Computed values

As1 In1, -2.4% (001) biaxial strain, out-of-plane dimension fixed by PBE0 => calculated smallest direct gap 0.285 eV [experiment: unstrained As1 In1 (zinc blende, F-43m): band gap 0.36 eV]